Calculated properties

| Compound | Symmetry | System | Theory | Remark | Result |
|---|---|---|---|---|---|
| gaseous GeH2(PH3) | - | name: dihydrido(phosphine)germanium | PBE0-D3(BJ)//ωB97X-D3(BJ) | not checked against measurements | IP_vert 8.22 eV; IE_ad 7.56 eV; EA (adiabatic, anion made up of loosely associated fragments) 0.37 eV; negative-ion vertical detachment energy (ion made up of loosely held fragments) 1.28 eV |
| cerium-doped ZrO$_{2}$ in the polar Pca2_1 phase, Ce on 18.8% of cation sites | - | stress-free, one quasi-random Zr26Ce6O64 cell, single domain, axis 1 the long one and 3 along the polarization as counted from fluorite | HSE06 | not checked against measurements | d$_{33}$ -1.2 pm/V; d$_{31}$ -3.3 pm/V; d$_{32}$ -2.4 pm/V; d$_{15}$ -3.2 pm/V; d$_{24}$ 8.9 pm/V; d33,f (clamped film, along c) -2.96 pm/V |
| amorphous InGaZnO4 of low density (5.24 g/cm³) | - | Zn atom (bonded to 3 O; to 4 O without the defect; 2.51 Å from the defect) at an O vacancy (charge 0; the missing O was bonded to 2 Ga and 2 Zn; nearest metals Ga at 1.5 Å, Ga at 1.6 Å, Zn at 2.5 Å, Zn at 3.3 Å and Zn at 3.6 Å) | LAK on r2SCAN geometries | such values missed their lab check; a learned potential made the glass | C_Q (e²qQ/h) of ⁶⁷Zn 54.1 MHz |
| hydrogenated a-SiCN containing 39 atom % H (Si$_{36}$N$_{22}$C$_{28}$H$_{54}$ supercell) | - | reaction Si-CH3 + H2S → Si-SH + CH4 of one molecule with one Si-CH3 bond, at one 1.87 Å bond picked for a low transition state, with the attacked Si bonded to 1 N and 3 C, and the leaving C to 3 H and 1 Si at angles of 111°, 111° and 112° to the bond | r2SCAN+rVV10 | not checked against measurements; the glass is a bond-switching model | energy of the pre-reaction complex relative to the gas-phase molecule and the bare glass -0.30 eV |
| Cl-terminated Si(100)-(2×1), one Cl per dimer atom, after substituting F for 3.4 Cl per nm² | - | removal of one surface atom as SiF2(g), 1.18 nm² cell | rev-vdW-DF2//r2SCAN+rVV10 | not checked against measurements; an upper bound | ΔE$_{removal}$ at the most favorable site found, with any ligands drawn from the surface 4.75 eV |
| step in which adsorbed CH$_{3}$C(CH)CHC(CH$_{3}$)CH$_{2}$O and adsorbed O react to give adsorbed CH$_{3}$C(C)CHC(CH$_{3}$)CH$_{2}$O and adsorbed OH on Ru(0001) | - | - | optB88-vdW//rev-vdW-DF2 | not checked against measurements | reaction energy with each species adsorbed separately 0.34 eV |
| β-Si$_{3}$N$_{4}$ | - | silicon-site chromium, charge -1, spin 3/2, about Cs symmetry | r2SCAN on HSE06 geometries | - | net unpaired spin on all chromium atoms combined 2.65 electrons; net unpaired spin on all nitrogen atoms combined 0.23 electrons; net unpaired spin on all silicon atoms combined 0.12 electrons |
| N on O's site in amorphous In-Ga oxide (In:Ga = 1:2) | - | at an O site originally bonded to Ga at 1.85 Å, In at 2.12 Å, In at 2.19 Å, Ga at 2.21 Å | HSE06 (relaxed in HSE06) | a learned potential made the glass; not checked against measurements, and a related check on crystals missed; one site in one model; a lower form of another sort isn't counted | (0/+) thermodynamic transition level below the conduction band edge 0.01 eV; (-/0) thermodynamic transition level below the conduction band edge 2.90 eV; (0/+) thermodynamic transition level above the valence band edge 2.93 eV; (-/0) thermodynamic transition level above the valence band edge 0.04 eV |
| amorphous SiO2 with 4.1 OH per nm² | - | adsorbed product of the step O-H* + O-Hf(C5H5)(NMe2)2* → (O)2Hf(C5H5)(NMe2)* + HNMe2 (earlier: HfCp(NMe2)3 binds at O-H and loses NMe2 as HNMe2), coverage 0.69 per nm² | r2SCAN on r2SCAN+rVV10 geometries | one small patch, and a learned potential made the glass; the surface is metastable, as it has a lower form; the product may have lower forms | change in the vacuum energy level from the adsorbate-free to the adsorbate-covered surface -0.73 eV |
| CH$_{3}$O* → CH$_{3}$* + O* on the Si-terminated CoSi$_{2}$(111) surface | - | - | harmonic transition-state theory on r2SCAN+rVV10//rev-vdW-DF2 | the same calculation in rev-vdW-DF2 missed its lab check on barriers | log10(k$_{1}$/s⁻¹), forward step, T = 200 °C -7.6; log10(k$_{1}$/s⁻¹), forward step, T = 300 °C -4.1; log10(k$_{1}$/s⁻¹), forward step, T = 400 °C -1.6; base-10 logarithm of the per-site reverse rate constant in s⁻¹ at 300 °C and unit coverages -7.7 |
| amorphous HfO$_{2}$ with 6.7 OH/nm² | - | reaction [C6H5S]* + HfCl4 → Cl* + [C6H5S]HfCl3 at a full inhibitor layer of benzenethiol (bound by PhSH + OH* → C6H5S* + H2O; 4.2 per nm²), less one molecule per cell,, 1.19 nm² cell, gas at 10 Pa | transition-state theory on rev-vdW-DF2//r2SCAN+rVV10 | not checked against measurements; from a constrained structure, not a true saddle; in the adsorbed product the ligand only bridges to the surface; one patch of a glass that a learned potential made; the products lie above the transition state; with estimated vibrations | log10(net TOF / s⁻¹) at 150 °C, without competing reactions 3.6; log10(net TOF / s⁻¹) at 250 °C, without competing reactions 2.8; log10(net TOF / s⁻¹) at 350 °C, without competing reactions 2.2 |
| Al$_{2}$NiSc | Cmcm | - | PBEsol | not checked against measurements | product of bulk resistivity and electron mean free path for current along a, with constant mean free path 11.5 ×10⁻¹⁶ Ω m²; resistivity–mean free path product for transport along b, constant-λ approximation 16.1 ×10⁻¹⁶ Ω m²; ρλ along the c axis at constant λ 23.9 ×10⁻¹⁶ Ω m²; directionally averaged resistivity–mean free path product, constant-λ approximation 15.7 ×10⁻¹⁶ Ω m² |
| gas-phase dissociative electron attachment e⁻ + MeCN → CN + CH3⁻ | - | parent molecule: acetonitrile | r2SCAN-D4//ωB97X-D3(BJ) | not checked against measurements | thermochemical threshold E$_{th}$(0 K) 5.21 eV |
| glassy In$_{2}$O$_{3}$ | - | O atom (bonded to 3 In; to 4 In without the defect; 2.03 Å from the defect) at an O vacancy (charge +2; the missing O was bonded to 3 In; nearest metals In at 2.1 Å, In at 2.5 Å, In at 3.3 Å, In at 3.4 Å and In at 3.5 Å) | HSE06 on r2SCAN geometries | such values missed their lab check; a learned potential made the glass; includes a lasting rearrangement of the glass; the sign means little, as η is near 1 | ¹⁷O quadrupolar coupling constant C_Q -3.89 MHz |
| the gas-phase dissociative ionization e⁻ + CrO2(OH)2 → CrO(OH)2 + O⁺ + 2 e⁻ | - | - | r2SCAN-D4//ωB97X-D3(BJ) | not checked against measurements; the double hybrid and the other functionals disagree | thermochemical threshold E$_{th}$(0 K) 18.83 eV |
| bilayer of α-In2Se3 (fourfold side down) on α-In2Se3 (fourfold side up) in AcBbA AbBcA stacking | - | at -1% biaxial strain, sites lettered from the bottom, anions in capitals | r2SCAN+rVV10 | not checked against measurements; a layer's own planes slip at some shifts, so it may keep its form only by symmetry | stacking energy relative to AcBbA BcCaB 86.19 meV per unit cell; vertical distance between the nearest atomic planes of adjacent layers 3.904 angstrom |
| wurtzite AlN with 25% Sc on the cation sublattice | - | stress-free, one quasi-random Al36Sc12N48 cell, uniform polarization reversal through the layered hexagonal structure | r2SCAN+rVV10 | not checked against measurements | ferroelectric switching barrier 117.4 meV per formula unit; energy difference between the reversed and initial states at fixed dopant positions 4.0 meV per formula unit |
| bare monoclinic ZrO2(-111) | - | C atom (in C2H3O2; bonded to 3 H and C) of reacted acetic acid (split into C2H3O2 (on Zr) and H (on O)), coverage 0.75 per nm² | HSE06 ΔSCF on r2SCAN+rVV10 geometries | not checked against measurements; other products may be lower | BE(C 1s) − BE(C 1s, C bonded to 3 H and C in AcOH gas) -0.84 eV |
| CH$_{2}$CHC(O)CHCHCHC(ads) → CH$_{2}$CHC(O)CHCCHC(ads) + H(ads) on the Rh(111) surface | - | - | r2SCAN+rVV10//rev-vdW-DF2 | the same calculation in rev-vdW-DF2 missed its lab check; the slab's lower magnetic state isn't used | transition-state energy relative to the adsorbed reactant 0.58 eV |
| amorphous phase of In-Ga-Zn-O with 1:3:2 cation stoichiometry | - | O atom (bonded to 1 Ga and 3 Zn; to 1 Ga and 2 Zn without the defect; 2.69 Å from the defect) at an O vacancy (charge 0; the missing O was bonded to 1 In, 1 Ga and 1 Zn; nearest metals Zn at 1.5 Å, Ga at 1.6 Å, In at 2.5 Å, Ga at 3.1 Å and Ga at 3.1 Å) | HSE06 on r2SCAN geometries | such values missed their lab check; a learned potential made the glass | ¹⁷O quadrupolar coupling constant C_Q 3.41 MHz |
| η2-CuAl | - | - | PBEsol | not checked against measurements | electron-phonon coupling strength λ 0.198; xx component of the transport electron-phonon coupling constant λ$_{tr}$ (along a) 0.188; yy component of the transport electron-phonon coupling constant λ$_{tr}$ (along b) 0.187; zz transport e-ph coupling constant λ$_{tr}$ 0.208; Allen-Dynes logarithmic average phonon frequency 22.2 meV |
| anatase TiO2 with 6 Hf for Ti in 8 formula units | - | one quasi-random cell, stress-free, space group C2/m, the ideal anatase cell's axes a ≤ b | PBEsol on r2SCAN+rVV10 geometries | not checked against measurements | average Born effective charge of Ti along the a axis 5.84 e; bb component of the Born effective charge tensor averaged over Ti sites 5.73 e; mean Z*$_{cc}$(Ti) 4.95 e; average Born effective charge of Hf along the a axis 5.47 e; bb component of the Born effective charge tensor averaged over Hf sites 5.47 e; mean Z*$_{cc}$(Hf) 5.13 e |
| aqueous equilibrium [Hf(H2O)8]⁴⁺ + F⁻ ⇌ [HfF(H2O)7]³⁺ + H2O | - | - | PBE0-D3(BJ)/SMD//B3LYP-D4 with 12 explicit outer waters | the same calculation in ωB97M-V/SMD missed its lab check; the method's mean absolute error on like measurements is 2.2 log units | log stability constant (log₁₀ K) at 25 °C 9.6 |
| Bi adatom on a free-standing 1H-MoSe$_{2}$ monolayer containing a single top-layer Se vacancy | - | - | r2SCAN+rVV10 | not checked against measurements; the saddle is unconfirmed | through-sheet diffusion barrier from above, starting at the landing site 6.97 eV; permeation barrier through the sheet from the lower side, relative to the adsorption site where the atom lands 4.16 eV |
| oxygen vacancy near the Al$_{2}$O$_{3}$/GaN(0001) interface | - | 3.6 Å into the amorphous Al2O3 from interface 1, the Ga face, (0001), of GaN against Al2O3, at a site bonded to 3 Al | HSE06 | one site in one model; a lower structure may be missing; this method missed its lab check; includes rebonding | mass-weighted distortion ΔQ (+2/0) 11.3 amu^½ Å |
| the reaction Ni(dmap)* + H* → Ni* + Hdmap* on Ni-terminated δ-Ni2Si(100) (axes b < a < c) | - | Hdmap: 1-dimethylamino-2-propanol, dmap: 1-dimethylamino-2-propoxide | harmonic transition-state theory on optB88-vdW//rev-vdW-DF2 | the same calculation in rev-vdW-DF2 missed its lab check on barriers; the saddle is only one stage's, and another may be higher; DFT didn't follow the whole path | log10(k$_{f}$/s⁻¹) at 200 °C, per site at unit coverages -1.0; log10(k$_{f}$/s⁻¹) at 300 °C, per site at unit coverages 1.4; log10(k$_{f}$/s⁻¹) at 400 °C, per site at unit coverages 3.2; base-10 logarithm of the per-site reverse rate constant in s⁻¹ at 300 °C and unit coverages 5.3 |
| gas-phase reaction GeH3(NH2) → GeH2 + NH3 | - | - | ωB97M-V//PBE0-D3(BJ) | not checked against measurements | one-step activation enthalpy at 298 K 238.3 kJ/mol; Gibbs activation energy of the one-step reaction at 298 K and 1 bar 237 kJ/mol; Gibbs activation energy of the one-step reaction at 500 K and 1 bar 237 kJ/mol; Gibbs activation energy of the one-step reaction at 700 K and 1 bar 237 kJ/mol |
| bare W(110) | - | inhibitor layer of phenylphosphonic acid (bound by PhPO3H2 → PC6H6O3* + ½ H2), 1.48 nm² cell, 0.7 molecules per nm² | r2SCAN+rVV10 | - | vdW surface coverage fraction 0.31; largest opening diameter 7.0 angstrom; mean molecular height above the surface, measured to the topmost atom 4.6 angstrom |
| Zn-Zr co-doped wurtzite AlN with 16.7% Zn and 16.7% Zr on the cation sites | - | (0001) film at +2% biaxial strain, one quasi-random Al32Zn8Zr8N48 cell, single domain | r2SCAN+rVV10 | not checked against measurements | elastic tensor component C$_{11}$ 294 GPa; elastic tensor component C$_{12}$ 126 GPa; elastic tensor component C$_{13}$ 118 GPa; elastic tensor component C$_{33}$ 224 GPa; elastic tensor component C$_{44}$ 103 GPa |
| gas-phase dissociative ionization e⁻ + Se(iPr)Cl → SeCl + iPr⁺ + 2 e⁻ | - | - | CCSD(T)//ωB97X-D3(BJ) | not checked against measurements | thermochemical threshold E$_{th}$(0 K) 10.01 eV |
| surface reaction CH$_{3}$N_ads → CH$_{2}$N_ads + H_ads on CoSi(100), Co/Si termination | - | - | rev-vdW-DF2 | not checked against measurements | reaction energy with each species adsorbed separately 0.39 eV |
| rutile GeO2 | P42/mnm | Ti on Ge's site, in its lowest form at each charge | HSE06 | the supercell may bias an open shell's anisotropy; not checked against measurements | linear strain dependence of the formation energy under in-plane biaxial tension on (001), defect charge -1, Fermi level pinned at the valence band edge -78 meV/%; rate of change of formation energy with axial tensile strain, stress applied along [100] only, charge -1, electron chemical potential at the valence band maximum -22 meV/% |